Simulation summary

Co$_3$GeSi$_5$ (space group Imm2, #44) by r2SCAN, for the best-conducting or the mean polarisation (remark: above a zero of ε1 at 1.84 eV that is too damped to count) => lowest plasmon energy (best-conducting or mean polarization) 21.52 eV
Mg$_2$TiTaWN$_5$ (space group P6$_3$mc, #186) by r2SCAN, for the best-conducting or the mean polarisation (remark: above a zero of ε1 at 1.44 eV that is too damped to count) => lowest plasmon energy (best-conducting or mean polarization) 22.62 eV
lithium calcium germanide (LiCa$_2$Ge$_6$) (space group Amm2, #38) by r2SCAN, for the best-conducting or the mean polarisation => lowest plasmon energy (best-conducting or mean polarization) 15.50 eV
actinium niobium oxide (AcNb$_2$O$_6$) (space group P4/mmm, #123) by r2SCAN, for the best-conducting or the mean polarisation => lowest plasmon energy (best-conducting or mean polarization) 1.60 eV
intermetallic InSn (space group I4$_1$md, #109) by r2SCAN, for the best-conducting or the mean polarisation => lowest plasmon energy (best-conducting or mean polarization) 12.27 eV
ThTe (thorium monotelluride) (space group Fm$\bar{3}$m, #225) by r2SCAN+rVV10, for the best-conducting or the mean polarisation (remark: above a zero of ε1 at 2.32 eV that is too damped to count) => lowest plasmon energy (best-conducting or mean polarization) 11.79 eV
Ba$_3$GaBi$_3$PF$_2$ (space group Pma2, #28) by r2SCAN, for the best-conducting or the mean polarisation => lowest plasmon energy (best-conducting or mean polarization) 2.17 eV
CuSeS (space group P213) by r2SCAN+rVV10, for the best-conducting or the mean polarisation (remark: above a zero of ε1 at 1.73 eV that is too damped to count) => lowest plasmon energy (best-conducting or mean polarization) 20.42 eV
shandite-type Pd$_3$Pb$_2$S$_2$ by r2SCAN, for the best-conducting or the mean polarisation (remark: above a zero of ε1 at 0.33 eV that is too damped to count) => lowest plasmon energy (best-conducting or mean polarization) 14.49 eV
Zr2CN (space group C2/m) by r2SCAN, for the best-conducting or the mean polarisation (remark: above a zero of ε1 at 2.07 eV that is too damped to count) => lowest plasmon energy (best-conducting or mean polarization) 15.49 eV
intermetallic ScCu$_3$Ga$_2$ (space group P6$_3$/mmc, #194) by r2SCAN, for the best-conducting or the mean polarisation (remark: above a zero of ε1 at 2.85 eV that is too damped to count) => lowest plasmon energy (best-conducting or mean polarization) 14.22 eV
intermetallic DyThNi$_4$ (space group Pmmm, #47) by r2SCAN, for the best-conducting or the mean polarisation (remark: above a zero of ε1 at 1.06 eV that is too damped to count) => lowest plasmon energy (best-conducting or mean polarization) 14.33 eV